Computed values

tr6-calcium disilicide (11-20), 7.7 Å thick
functional: DFT (PBEsol)
⟨dNN⟩: 2.508 Å
slab thickness between the outermost nuclei: 6.297 Å
shortest interatomic distance d_min: 2.275 Å

tetragonal BiOBr [P4/nmm], sheet, 1 layer
functional: MACE-MPA-0+D3(BJ) (machine-learned potential)
E_f: -1.40 eV/atom